DFT results

* Mg5AlIn (#12): PET-MAD-S 1.6 (machine-learned potential) elastic-constant Debye temperature TD 346.9 K
* RbAuSe (#63), neutral rubidium vacancy, biaxially strained by +1.6% in the (100) plane, supercell of 24 atoms, pure-element chemical potentials: PBE+D3(BJ) (remark: doubtful: it includes the strain energy of another functional's geometry) E_form 3.60 eV
* ZrPtSi2 (#31), platinum-site copper, on 1 of 8 sublattice sites: DFT (r2SCAN) (remark: doubtful: it includes the strain energy of another functional's geometry) energy of substitution 1.59 eV
* HfO2 (Pca21), (100) surface, 7.8 Å film: DFT (PBE) EA 3.07 eV [experiment: HfO2 (phase not stated): electron affinity = 2.7 eV]
* CaV2O6 (#12), (110) surface plane, t_film = 13.7 Å: DFT (PBEsol) surface formation energy 0.52 J/m2
* ordered Si0.5Sn0.5 (#51): DFT-LDA mean atomic volume 26.0 Å3/atom
* ordered NiSi0.5Ge0.5 (#26), (010) surface plane, t_film = 5.6 Å: DFT (PBE) electronic DOS in a window of about ±0.2 eV centered on the Fermi energy 0.633 states/eV per atom
* ordered Hf0.5Zr0.25Ti0.25NBr (#42), two-dimensional structure, thickness of 2 layers: PBE+D3(BJ) directionally averaged hole effective mass (harmonic mean) 0.367 m₀